DFT results

Formula, Symmetry, Functional, Computed bandgap [eV], measured
Nb2O3(CO3)2, "C2/m, #12", HSEsol, 3.7, -
Cs2SiF6, "Fm-3m, #225", DFT (r2SCAN), 8.1, -
Pd-Ag-Hg compound Pd4Ag3Hg, "Cmcm, #63", DFT (r2SCAN), 0.0, -
Sr3GdSn12O15N, "P3, #143", hybrid DFT (HSE06), 2.1, -
potassium cadmium fluoride KCdF3, "Pnma, #62", hybrid DFT (HSE06), 6.1, -
nickel iridium osmium telluride Ni10Ir5OsTe32, "C2/m, #12", DFT (r2SCAN), 0.0, -
rubidium copper aluminum arsenide Rb2CuAlAs2, "Ibam, #72", hybrid DFT (HSE06), 1.3, -
barium vanadium oxide BaV8O21, "P-1, #2", hybrid DFT (HSE06), 2.4, -
K3GePo3, "C2/c, #15", r2SCAN+rVV10, 1.0, -
Zr25O30SeS19, "I4, #79", hybrid DFT (HSE06), 1.9, -
magnesium ruthenium oxide Mg4RuO5, "C2/m, #12", DFT (r2SCAN), 1.2, -
BeCN2, "I-4m2, #119", hybrid DFT (HSE06), 5.1, -
LiZn2GaO4, I-4, DD-r2SCANH with spin-orbit coupling, 4.9, -
Sr(NO3)2, Pa-3, hybrid DFT (HSE06), 5.9, -
scandium gold silicide ScAuSi, "P-6m2, #187", hybrid DFT (HSE06), 0.0, -
K3SbH2, "P31, #144", r2SCAN+rVV10, 2.2, -
NbOsSb, F-43m, hybrid DFT (HSE06), 0.9, -
titanium niobium molybdenum nitride Ti10Nb2Mo4N15, "I4/mmm, #139", DFT (r2SCAN), 0.0, -
Si5Se2S8, "Ibam, #72", hybrid DFT (HSE06), 3.2, -
yttrium zirconium oxide Y2Zr5O13, "R3, #146", hybrid DFT (HSE06), 5.5, -
chalcopyrite AgAlSe2, "I-42d, #122", hybrid DFT (HSE06), 2.3, band gap = 2.55 eV (chalcopyrite)
magnesium cadmium sulfide Mg3CdS4, "P-43m, #215", DD-r2SCANH with spin-orbit coupling, 4.7, -
La2Bi9SnO2Se7, "Cm, #8", r2SCAN+rVV10, 0.0, -
melilite-type Ca2ZnGe2O7, -, DD-r2SCANH with spin-orbit coupling, 6.6, -